Simulation summary

formula  case  functional  remark  result
gaseous In(dmae)  name: (2-dimethylaminoethoxo)indium  ωB97X-D3(BJ)  -  Hirshfeld charge on the In atom 0.21 e; Hirshfeld charge on the 2-dimethylaminoethoxo ligand -0.22 e
gaseous InHBr  name: bromohydridoindium  ωB97X-D3(BJ)  -  Hirshfeld charge on the In atom 0.39 e; Hirshfeld charge on the H atom -0.11 e; Hirshfeld charge on the Br atom -0.27 e; Hirshfeld spin population on the In atom 0.69; Hirshfeld spin population on the H atom 0.19; Hirshfeld spin population on the Br atom 0.12
gaseous InH2(NMe3)⁻  singlet, anion of: dihydrido(trimethylamine)indium  ωB97X-D3(BJ)  -  Hirshfeld charge on the In atom -0.38 e; Hirshfeld charge on each lone H on the central In -0.28 e; Hirshfeld charge on the trimethylamine ligand -0.06 e
gaseous InH3(C2H4)⁺  doublet, rearranged, cation of: (ethylene)trihydridoindium  ωB97X-D3(BJ)  -  Hirshfeld charge on the In atom 0.79 e; Hirshfeld spin population on the In atom 0.18
gaseous InCl(PH3)⁻  doublet, anion of: chloro(phosphine)indium  ωB97X-D3(BJ)  -  Hirshfeld charge on the In atom -0.43 e; Hirshfeld charge on the Cl atom -0.51 e; Hirshfeld charge on the phosphine ligand -0.06 e; Hirshfeld spin population on the In atom 0.89; Hirshfeld spin population on the Cl atom 0.04; Hirshfeld spin population on the phosphine ligand 0.07
gaseous In(MeCp)Me2  name: dimethyl(methylcyclopentadienyl)indium  ωB97X-D3(BJ)  -  Hirshfeld charge on the In atom 0.58 e; Hirshfeld charge on the methylcyclopentadienyl ligand -0.23 e; least positive Hirshfeld charge on one methyl ligand -0.18 e; most positive Hirshfeld charge on one methyl ligand -0.17 e
gaseous InH2(OH)⁺  doublet, cation of: dihydrido(hydroxo)indium  ωB97X-D3(BJ)  -  Hirshfeld charge on the In atom 0.85 e; Hirshfeld charge on each lone H on the central In -0.04 e; Hirshfeld charge on the hydroxo ligand 0.23 e; Hirshfeld spin population on the In atom 0.01; Hirshfeld spin population on each lone H on the central In 0.01; Hirshfeld spin population on the hydroxo ligand 0.97
gaseous InBr3(C2H4)⁻  doublet, anion of: tribromo(ethylene)indium  ωB97X-D3(BJ)  -  Hirshfeld charge on the In atom 0.40 e; Hirshfeld charge on each Br atom -0.37 e; Hirshfeld charge on the ethylene ligand -0.29 e; Hirshfeld spin population on the In atom 0.10; Hirshfeld spin population on each Br atom 0.01; Hirshfeld spin population on the ethylene ligand 0.83
gaseous InCl2(NiPr2)  name: dichloro(diisopropylamido)indium  ωB97X-D3(BJ)  -  Hirshfeld charge on the In atom 0.62 e; Hirshfeld charge on each Cl atom -0.26 e; Hirshfeld charge on the diisopropylamido ligand -0.10 e
gaseous InCl3(NHMe2)⁻  doublet, anion of: trichloro(dimethylamine)indium  ωB97X-D3(BJ)  -  Hirshfeld charge on the In atom 0.28 e; least positive Hirshfeld charge on one Cl atom -0.44 e; most positive Hirshfeld charge on one Cl atom -0.43 e; Hirshfeld charge on the dimethylamine ligand 0.03 e; Hirshfeld spin population on the In atom 0.60; lowest Hirshfeld spin population on one Cl atom 0.11
gaseous In(SH)2⁺  singlet, cation of: bis(sulfanyl)indium  ωB97X-D3(BJ)  -  Hirshfeld charge on the In atom 0.84 e; Hirshfeld charge on each sulfanyl ligand 0.08 e
gaseous In(CF3)2⁺  singlet, cation of: bis(trifluoromethyl)indium  ωB97X-D3(BJ)  -  Hirshfeld charge on the In atom 0.94 e; Hirshfeld charge on each trifluoromethyl ligand 0.03 e
gaseous InMe(OtBu)⁺  singlet, cation of: (tert-butoxo)(methyl)indium  ωB97X-D3(BJ)  -  Hirshfeld charge on the In atom 0.94 e; Hirshfeld charge on the methyl ligand 0.07 e; Hirshfeld charge on the tert-butoxo ligand -0.01 e
gaseous InFBr2  name: dibromofluoroindium  ωB97X-D3(BJ)  -  Hirshfeld charge on the In atom 0.68 e; Hirshfeld charge on the F atom -0.35 e; Hirshfeld charge on each Br atom -0.17 e
gaseous InCl(OH)2  name: chlorodihydroxoindium  ωB97X-D3(BJ)  -  Hirshfeld charge on the In atom 0.78 e; Hirshfeld charge on the Cl atom -0.27 e; Hirshfeld charge on each hydroxo ligand -0.26 e
gaseous InEt(hmds)  name: (bis(trimethylsilyl)amido)(ethyl)indium  ωB97X-D3(BJ)  -  Hirshfeld charge on the In atom 0.39 e; Hirshfeld charge on the ethyl ligand -0.11 e; Hirshfeld charge on the bis(trimethylsilyl)amido ligand -0.27 e; Hirshfeld spin population on the In atom 0.62; Hirshfeld spin population on the ethyl ligand 0.25; Hirshfeld spin population on the bis(trimethylsilyl)amido ligand 0.13
gaseous InMe2(OPh)  name: dimethyl(phenoxo)indium  ωB97X-D3(BJ)  -  Hirshfeld charge on the In atom 0.67 e; Hirshfeld charge on each methyl ligand -0.14 e; Hirshfeld charge on the phenoxo ligand -0.39 e
gaseous In(CH2Ph)Cl2⁺  doublet, cation of: (benzyl)dichloroindium  ωB97X-D3(BJ)  -  Hirshfeld charge on the In atom 0.72 e; Hirshfeld charge on the benzyl ligand 0.60 e; Hirshfeld charge on each Cl atom -0.16 e; Hirshfeld spin population on the In atom 0.09; Hirshfeld spin population on the benzyl ligand 0.85; Hirshfeld spin population on each Cl atom 0.03
gaseous InMe2(iPr)⁺  doublet, cation of: isopropyldimethylindium  ωB97X-D3(BJ)  -  Hirshfeld charge on the In atom 0.76 e; Hirshfeld charge on each methyl ligand -0.03 e; Hirshfeld charge on the isopropyl ligand 0.31 e; Hirshfeld spin population on the In atom 0.14; Hirshfeld spin population on each methyl ligand 0.04; Hirshfeld spin population on the isopropyl ligand 0.79
gaseous InH(OMe)2⁺  doublet, rearranged, cation of: hydridodimethoxoindium  ωB97X-D3(BJ)  -  Hirshfeld charge on the In atom 0.92 e; Hirshfeld spin population on the In atom 0.04
gaseous In(OEt)3  name: triethoxoindium  ωB97X-D3(BJ)  -  Hirshfeld charge on the In atom 0.77 e; Hirshfeld charge on each ethoxo ligand -0.26 e
gaseous In(OMe)2  name: dimethoxoindium  ωB97X-D3(BJ)  -  Hirshfeld charge on the In atom 0.58 e; Hirshfeld charge on each methoxo ligand -0.29 e; Hirshfeld spin population on the In atom 0.63; Hirshfeld spin population on each methoxo ligand 0.18
gaseous InMe(NMe2)2⁺  doublet, cation of: bis(dimethylamido)(methyl)indium  ωB97X-D3(BJ)  -  Hirshfeld charge on the In atom 0.72 e; Hirshfeld charge on the methyl ligand -0.04 e; least positive Hirshfeld charge on one dimethylamido ligand -0.07 e; most positive Hirshfeld charge on one dimethylamido ligand 0.38 e; Hirshfeld spin population on the In atom 0.01; Hirshfeld spin population on the methyl ligand 0.00
gaseous InCl2(OPh)⁻  doublet, anion of: dichloro(phenoxo)indium  ωB97X-D3(BJ)  -  Hirshfeld charge on the In atom 0.35 e; Hirshfeld charge on each Cl atom -0.40 e; Hirshfeld charge on the phenoxo ligand -0.55 e; Hirshfeld spin population on the In atom 0.69; lowest Hirshfeld spin population on one Cl atom 0.10; highest Hirshfeld spin population on one Cl atom 0.11
gaseous InH2Cl⁺  doublet, cation of: chlorodihydridoindium  ωB97X-D3(BJ)  -  Hirshfeld charge on the In atom 0.90 e; least positive Hirshfeld charge on one H atom 0.01 e; most positive Hirshfeld charge on one H atom 0.15 e; Hirshfeld charge on the Cl atom -0.06 e; Hirshfeld spin population on the In atom 0.15; lowest Hirshfeld spin population on one H atom 0.03
gaseous InMe(dmp)⁻  singlet, anion of: (3-dimethylaminopropyl)(methyl)indium  ωB97X-D3(BJ)  -  Hirshfeld charge on the In atom -0.16 e; Hirshfeld charge on the methyl ligand -0.42 e; Hirshfeld charge on the 3-dimethylaminopropyl ligand -0.42 e
gaseous In(tBu)3⁻  doublet, anion of: tris(tert-butyl)indium  ωB97X-D3(BJ)  -  Hirshfeld charge on the In atom 0.21 e; Hirshfeld charge on each tert-butyl ligand -0.40 e; Hirshfeld spin population on the In atom 0.64; Hirshfeld spin population on each tert-butyl ligand 0.12
gaseous InH2Et⁻  doublet, anion of: ethyldihydridoindium  ωB97X-D3(BJ)  -  Hirshfeld charge on the In atom -0.14 e; Hirshfeld charge on each lone H on the central In -0.23 e; Hirshfeld charge on the ethyl ligand -0.40 e; Hirshfeld spin population on the In atom 0.80; Hirshfeld spin population on each lone H on the central In 0.05; Hirshfeld spin population on the ethyl ligand 0.10
gaseous InMe2(OCH2CF3)⁻  doublet, anion of: dimethyl(2,2,2-trifluoroethoxo)indium  ωB97X-D3(BJ)  -  Hirshfeld charge on the In atom 0.21 e; least positive Hirshfeld charge on one methyl ligand -0.33 e; most positive Hirshfeld charge on one methyl ligand -0.32 e; Hirshfeld charge on the 2,2,2-trifluoroethoxo ligand -0.56 e; Hirshfeld spin population on the In atom 0.72; Hirshfeld spin population on each methyl ligand 0.11
gaseous InMe3(NH3)⁻  doublet, in loosely held pieces, anion of: amminetrimethylindium  ωB97X-D3(BJ)  the ion is at best metastable  Hirshfeld charge on the In atom 0.10 e; Hirshfeld spin population on the In atom 0.74
gaseous InH(NH3)  name: amminehydridoindium  ωB97X-D3(BJ)  -  Hirshfeld charge on the In atom 0.09 e; Hirshfeld charge on the lone H on the central In -0.25 e; Hirshfeld charge on the ammine ligand 0.16 e
gaseous InCl(NMe3)  name: chloro(trimethylamine)indium  ωB97X-D3(BJ)  -  Hirshfeld charge on the In atom 0.22 e; Hirshfeld charge on the Cl atom -0.39 e; Hirshfeld charge on the trimethylamine ligand 0.17 e